Simulation summary

Task: estimate the r²SCAN+rVV10 result for orthorhombic C$_{8}$H$_{6}$AgF$_{6}$N$_{4}$P (Fdd2).
Answer: distance to the next valence band 0.00 eV

Q: What does DFT (r2SCAN) give for monoclinic LaO(OH) (P2$_{1}$/m)?
A: The distance to the next valence band is 0.25 eV.

Q: What does DFT (r2SCAN) give for Na2BiInS4 (P2/m)?
A: The distance to the next valence band is 0.73 eV.

Q: What does r²SCAN+rVV10 give for trigonal RbPSe$_{3}$ (P3$_{1}$21)?
A: The distance to the next valence band is 0.00 eV.

Task: estimate the r²SCAN+rVV10 result for tetragonal BiCu$_{2}$GaSe$_{4}$ (I$\bar{4}$2m).
Answer: distance to the next valence band 0.47 eV

Q: What does DFT (r2SCAN) give for monoclinic Rb$_{2}$AgBiF$_{6}$ (P2$_{1}$/c)?
A: The distance to the next valence band is 0.00 eV.

Q: What does r²SCAN+rVV10 give for Tl2HgUS4 (P2/m)?
A: The distance to the next valence band is 0.18 eV.

Q: What does DFT (r2SCAN) give for marcasite-type FeP$_{2}$ (Pnnm)?
A: The distance to the next valence band is 0.00 eV.

Task: estimate the r²SCAN+rVV10 result for K2YBiTe4 (P2/m).
Answer: distance to the next valence band 0.00 eV

Q: What does DFT (r2SCAN) give for monoclinic BiScO$_{4}$ (P2/c)?
A: The distance to the next valence band is 0.00 eV.

Q: What does r²SCAN+rVV10 give for triclinic C$_{5}$H$_{6}$O$_{4}$ (P$\bar{1}$)?
A: The distance to the next valence band is 0.00 eV.

Task: estimate the DFT (r2SCAN) result for orthorhombic RbLiTiO$_{3}$ (Cmcm).
Answer: distance to the next valence band 0.00 eV